crystal, space group, case, theory, "shortest Bi–Ge bond length, q = +1 [Å]", "off-center distance of the Bi dopant, charge state +1 [Å]", "shortest Bi–Ge bond length, q = 0 [Å]", "off-center distance of the Bi dopant, charge state 0 [Å]", "shortest Bi–Ge bond length, q = -1 [Å]", "off-center distance of the Bi dopant, charge state -1 [Å]"
triclinic Ge4Se3S, P-1, "Bi on the Se site, chemically ordered alloy, 2i site, 3 Ge neighbors, mean bond length 2.57 Å", DD-RSH-CAM, 2.79, 0.28, 2.78, 0.12, 2.77, 0.15